{"compound": "W3MoS7Se", "space_group": "P3m1", "system": "-0.5% uniaxial strain along [1-100]", "method": "MACE-MPA-0+D3(BJ) (machine-learned potential)", "E(ε) − E(0) [meV atom⁻¹]": 0.344, "σ (uniaxial, tension positive) [GPa]": -1.222}
{"compound": "vacancy-ordered double perovskite cesium hexaiodostannate", "system": "biaxially strained by +1% in the (110) plane, cell otherwise fixed", "method": "PBE+D3", "E(ε) − E(0) [meV atom⁻¹]": 0.794, "average of the two in-plane principal stresses (tension taken as positive) [GPa]": 0.258}
{"compound": "Sn3Se2Te", "space_group": "I4/mmm, #139", "system": "biaxially strained by +2% in the (100) plane, cell otherwise fixed", "method": "PET-MAD-S 1.6 (machine-learned potential)", "E(ε) − E(0) [meV atom⁻¹]": 7.107, "average of the two in-plane principal stresses (tension taken as positive) [GPa]": 1.891}
{"compound": "Ge3Si", "space_group": "P-6m2", "system": "+2% uniaxial strain along [0001], other dimensions held", "method": "LDA", "E(ε) − E(0) [meV atom⁻¹]": 4.711, "σ (uniaxial, tension positive) [GPa]": 3.500}
{"compound": "NiCu5", "space_group": "C2/m", "system": "-0.75% biaxial strain in the (001) plane", "method": "PET-OMat-S (machine-learned potential)", "E(ε) − E(0) [meV atom⁻¹]": 1.252, "average of the two in-plane principal stresses (tension taken as positive) [GPa]": -2.344}
{"compound": "cubic perovskite CsCdF3", "space_group": "Pm-3m", "system": "+2% uniaxial strain along [110]", "method": "PBE", "E(ε) − E(0) [meV atom⁻¹]": 1.377, "σ (uniaxial, tension positive) [GPa]": 1.170}
{"compound": "Co2PdNi4", "space_group": "R-3m, #166", "system": "+1.2% (0001) biaxial strain", "method": "PET-OMat-S (machine-learned potential)", "E(ε) − E(0) [meV atom⁻¹]": 4.017, "average of the two in-plane principal stresses (tension taken as positive) [GPa]": 4.512}
{"compound": "ordered PbHf0.5Ti0.5O3", "space_group": "Pmm2, #25", "system": "+1.6% (001) biaxial strain", "method": "MACE-MPA-0 (machine-learned potential)", "E(ε) − E(0) [meV atom⁻¹]": 4.596, "average of the two in-plane principal stresses (tension taken as positive) [GPa]": 3.379}
{"compound": "ilmenite-type lithium niobate", "system": "+1.2% (10-10) biaxial strain", "method": "PET-OMAD-S (machine-learned potential)", "E(ε) − E(0) [meV atom⁻¹]": 1.329, "average of the two in-plane principal stresses (tension taken as positive) [GPa]": 1.564}
{"compound": "HfZrSnGeO8", "space_group": "Pm", "system": "-1% uniaxial strain along [001]", "method": "PET-OMat-S (machine-learned potential)", "E(ε) − E(0) [meV atom⁻¹]": 0.555, "σ (uniaxial, tension positive) [GPa]": -1.454}
{"compound": "rock-salt PbSe", "space_group": "Fm-3m", "system": "-0.8% uniaxial strain along [110]", "method": "GFN1-xTB (tight binding)", "E(ε) − E(0) [meV atom⁻¹]": 0.329, "σ (uniaxial, tension positive) [GPa]": -0.524}
{"compound": "LaYTa2O8", "space_group": "P2", "system": "+1% biaxial strain in the (010) plane", "method": "MACE-MPA-0 (machine-learned potential)", "E(ε) − E(0) [meV atom⁻¹]": 2.303, "average of the two in-plane principal stresses (tension taken as positive) [GPa]": 2.711}
{"compound": "4H-ZnS", "space_group": "P63mc", "system": "-0.8% biaxial strain in the (0001) plane", "method": "Stillinger-Weber (force field)", "E(ε) − E(0) [meV atom⁻¹]": 0.887, "average of the two in-plane principal stresses (tension taken as positive) [GPa]": -0.941}
{"compound": "CaHgGeSb2", "space_group": "P-6m2, #187", "system": "biaxially strained by -2.4% in the (0001) plane, cell otherwise fixed", "method": "PET-OMAD-S (machine-learned potential)", "E(ε) − E(0) [meV atom⁻¹]": 12.82, "average of the two in-plane principal stresses (tension taken as positive) [GPa]": -3.110}
{"compound": "ordered Cd0.5Zn0.5Se", "space_group": "Cm, #8", "system": "-1.6% (001) biaxial strain", "method": "PET-OMat-S (machine-learned potential)", "E(ε) − E(0) [meV atom⁻¹]": 3.134, "average of the two in-plane principal stresses (tension taken as positive) [GPa]": -1.196}
{"compound": "SrTiO3 (STO)", "space_group": "Imma, #74", "system": "-2.4% (001) biaxial strain", "method": "PBE", "E(ε) − E(0) [meV atom⁻¹]": 15.84, "average of the two in-plane principal stresses (tension taken as positive) [GPa]": -8.682}
{"compound": "ordered LiGa0.5Al0.5O2", "space_group": "C2/m, #12", "system": "+1% (001) biaxial strain", "method": "PBE", "E(ε) − E(0) [meV atom⁻¹]": 1.188, "average of the two in-plane principal stresses (tension taken as positive) [GPa]": 2.356}
{"compound": "TiS (titanium monosulfide)", "space_group": "P63/mmc, #194", "system": "biaxially strained by +2.25% in the (0001) plane, cell otherwise fixed", "method": "PET-OMAD-S (machine-learned potential)", "E(ε) − E(0) [meV atom⁻¹]": 11.91, "average of the two in-plane principal stresses (tension taken as positive) [GPa]": 5.638}
{"compound": "wurtzite indium antimonide", "system": "+1.2% [11-20] uniaxial strain", "method": "PBE", "E(ε) − E(0) [meV atom⁻¹]": 0.723, "σ (uniaxial, tension positive) [GPa]": 0.587}
{"compound": "Y2O3", "space_group": "R-3c", "system": "-0.75% biaxial strain in the (0001) plane", "method": "PBE", "E(ε) − E(0) [meV atom⁻¹]": 1.611, "average of the two in-plane principal stresses (tension taken as positive) [GPa]": -2.196}
{"compound": "GeBiSb3Te7", "space_group": "P3m1, #156", "system": "biaxially strained by -3.6% in the (0001) plane, cell otherwise fixed", "method": "rev-vdW-DF2", "E(ε) − E(0) [meV atom⁻¹]": 27.43, "average of the two in-plane principal stresses (tension taken as positive) [GPa]": -4.136}
{"compound": "fcc tin", "system": "+2.4% [111] uniaxial strain, lateral dimensions fixed", "method": "PET-MAD-S 1.6 (machine-learned potential)", "E(ε) − E(0) [meV atom⁻¹]": 2.606, "σ (uniaxial, tension positive) [GPa]": 1.287}
{"compound": "CoCuSi2", "space_group": "Pmc21, #26", "system": "+1% (001) biaxial strain", "method": "MACE-MPA-0 (machine-learned potential)", "E(ε) − E(0) [meV atom⁻¹]": 1.393, "average of the two in-plane principal stresses (tension taken as positive) [GPa]": 1.760}
{"compound": "In6AlAs4Sb3", "space_group": "R3m, #160", "system": "-2% (0001) biaxial strain", "method": "PBE", "E(ε) − E(0) [meV atom⁻¹]": 7.820, "average of the two in-plane principal stresses (tension taken as positive) [GPa]": -2.030}